DFT results

With DFT (r2SCAN), we obtain for Ca3Cu2Ga7 in R-3m a mean Bader atomic volume of calcium of 14.2 Å3, a mean Bader atomic volume of copper of 15.9 Å3 and a mean Bader atomic volume of gallium of 20.9 Å3.
Calculations on rhombohedral K3La3HfS8 in R-3m with hybrid DFT (HSE06) yield a theoretical smallest direct gap of 3.01 eV, a theoretical E_gap with SO coupling of 2.96 eV and a theoretical lowest direct bandgap including spin-orbit interaction of 2.96 eV.
With DFT (r2SCAN), we obtain for trigonal Hf2MoC3 in P-3m1 an imaginary part of the interband dielectric function at 0.5 eV of 6.8, an imaginary part of the interband dielectric function at 0.75 eV of 22, an imaginary part of the interband dielectric function at 1 eV of 63, an imaginary part of the interband dielectric function at 1.25 eV of 43, an imaginary part of the interband dielectric function at 1.5 eV of 27 and an imaginary part of the interband dielectric function at 2 eV of 14.
With r²SCAN+rVV10, we obtain for monoclinic Rb3AlCl6 in P21/c a me* along b of 0.43 mₑ, an effective electron mass at 25° to the [101] direction of 0.44 mₑ and an effective electron mass at 11° to the [10−1] direction of 0.47 mₑ.
Calculations on triclinic C8H6N2O2 in P-1 with r²SCAN+rVV10 yield an elastic constant C24 of -3.0 GPa, an elastic constant C25 of -4.4 GPa, an elastic constant C26 of -8.0 GPa, an elastic constant C34 of -4.9 GPa, an elastic constant C35 of -6.2 GPa and an elastic constant C36 of -3.1 GPa.
Calculations on tetragonal Sr2Rh4ZnSb3 in P-4m2 with DFT (r2SCAN) yield a Sb 5p electron count per atom (filled states) of 3.6 and a Sb 5p-band center vs. EF (occupied states) of -3.71 eV.
Calculations on 6H-perovskite Ba3YbRu2O9 with DFT (r2SCAN) yield a solar absorptivity of the opaque material of 79 %, a daylight transmittance of a 10 nm film of 77 %, a width of the hyperbolic region of 0.00 eV and an average interband contribution to Im(ε) in the 800–2500 nm range of 2.7.
Calculations on trigonal Rb3Li2UCl9 in P-3m1 with hybrid DFT (HSE06) yield a theoretical smallest direct gap of 3.30 eV.
With DFT (r2SCAN), we obtain for hexagonal rhenium diboride a Re 5d electron count per atom (filled states) of 5.7, a Re 5d-band center vs. EF (occupied states) of -3.93 eV, a B 2p electron count per atom (filled states) of 2.4 and a B 2p-band center vs. EF (occupied states) of -5.25 eV.
Calculations on triclinic PdVTe6 in P-1 with r²SCAN+rVV10 yield a Drude plasma energy ħΩ_p of 1.98 eV, a vF,rms of 3.17 ×10⁵ m/s, an interconnect figure of merit ρλ of 42.7 ×10⁻¹⁶ Ω m², a minimum plasma frequency of 1.69 eV, an ωp,max of 2.30 eV and a resistivity × MFP along the best axis of 33.0 ×10⁻¹⁶ Ω m².
Calculations on monoclinic UO2(H2AsO4)2·H2O in C2/c with r²SCAN+rVV10 yield an average Bader charge of U of 3.12 e, an average Bader charge of H of 0.65 e, an average Bader charge of As of 2.86 e and an average Bader charge of O of -1.16 e.
With DFT (r2SCAN), we obtain for monoclinic Ti4VFe in C2/m an elastic constant C46 of -16.5 GPa.